{"compound": "4H-SiC", "system": "interstitial Rh, 4H, q = -1", "method": "r2SCAN meta-GGA", "remark": "such values missed their lab check", "initial-state EB(defective) − EB(pristine) for C 1s, averaged over 4 atoms 2.1 Å from the defect center [eV]": -0.21, "initial-state EB(defective) − EB(pristine) for C 1s, averaged over 5 atoms 3.6 Å from the defect center [eV]": -0.32, "initial-state EB(defective) − EB(pristine) for C 1s, averaged over 4 atoms 4.8 Å from the defect center [eV]": -0.42}